formula; symmetry; method; result; lab value
TiFe6Ga6; Immm; r2SCAN meta-GGA; "density 7.48 g/cm³; cohesive energy 4.04 eV/atom; states at Fermi level 0.421 per eV per atom"; -
GdFe2Ni3; P6/mmm; r2SCAN meta-GGA; "density 8.70 g/cm³; energy above competing phases 34 meV/atom; cohesive energy 4.74 eV/atom; states at Fermi level 0.51 per eV per atom"; -
B6 Ni2 Sm4 Yb1; R-3m; r2SCAN meta-GGA; "density 7.71 g/cm³; states at Fermi level 0.606 per eV per atom"; -
Ni5 Sb3 Sr1; Cmcm; r2SCAN meta-GGA; "density 7.75 g/cm³; energy above competing phases 7 meV/atom; cohesive energy 4.00 eV/atom; states at Fermi level 0.51 per eV per atom"; -
O6 Ru1 Sr2 Yb1; P21/c; r2SCAN meta-GGA; "density 6.76 g/cm³; energy above competing phases -37 meV/atom; cohesive energy 5.54 eV/atom"; -
Al1 Co4 Sc3; P4/mmm; r2SCAN meta-GGA; "density 5.70 g/cm³; energy above competing phases 41 meV/atom; cohesive energy 4.64 eV/atom; states at Fermi level 0.20 per eV per atom"; -
La2Pt3Pb2Bi2; P3m1; r²SCAN+rVV10; "density 11.69 g/cm³; cohesive energy 5.03 eV/atom; states at Fermi level 0.31 per eV per atom"; -
Al3 Fe3 Mn4 V1; Cmcm; r2SCAN meta-GGA; "density 6.17 g/cm³; energy above competing phases 101 meV/atom; cohesive energy 4.01 eV/atom; states at Fermi level 0.22 per eV per atom"; -
As1 Zr2; P4/nmm; r2SCAN meta-GGA; "density 7.19 g/cm³; energy above competing phases 66 meV/atom; cohesive energy 5.73 eV/atom; states at Fermi level 0.48 per eV per atom"; -
Br12 Cs4 Zr3; R-3m; r²SCAN+rVV10; "density 4.58 g/cm³; cohesive energy 3.84 eV/atom"; -
barite-type RbClO4; -; r²SCAN+rVV10; "density 3.21 g/cm³; energy above competing phases 0 meV/atom; cohesive energy 3.06 eV/atom"; density 3.014 g/cm³ (orthorhombic, single crystal)
Al3 Fe3 Lu2 Y1; R-3m; r2SCAN meta-GGA; "density 7.16 g/cm³; energy above competing phases 32 meV/atom"; -